cubic TmS (#225) by DFT-r2SCAN => formation energy -2.21 eV per atom
monoclinic K2TlGaSn4 (#9) by DFT-r2SCAN => formation energy -0.22 eV per atom
orthorhombic RuAl4 (#65) by DFT-r2SCAN => formation energy -0.34 eV per atom
NaCaCu2H6 (Fm-3m) by DFT-r2SCAN => formation energy -0.25 eV per atom
rhombohedral HfSnO3 (#167), treated as non-magnetic by DFT-HSE06 => formation energy -2.43 eV per atom
trigonal Rb2W3O9(TeO3) (#159) by DFT-r2SCAN => formation energy -2.17 eV per atom
NdDyNi3P3O (P4/nmm) by revTPSS => formation energy -1.43 eV per atom
Be5Si3 (Cmcm) by DFT-r2SCAN => formation energy 0.31 eV per atom
tetragonal LiSmBi2 (#129) by DFT-r2SCAN => formation energy -0.79 eV per atom
PbW4O12 (Im-3m) by DFT-r2SCAN => formation energy -2.19 eV per atom
rhombohedral Na3Li(CN2)2 (#148) by DFT-r2SCAN => formation energy -0.58 eV per atom
triclinic Ba3Ru2O10 (#2) by DFT-r2SCAN => formation energy -1.83 eV per atom
rhombohedral Nb3Fe4ZnSb4 (#160) by DFT-r2SCAN => formation energy -0.09 eV per atom
orthorhombic La9Bi7O16Se8 (#38) by DFT-HSE06 => formation energy -2.25 eV per atom
Pd7Se2 (P21/c) by DFT-r2SCAN => formation energy -0.17 eV per atom
orthorhombic Sn2GeRuS4 (#36) by DFT-r2SCAN => formation energy -0.47 eV per atom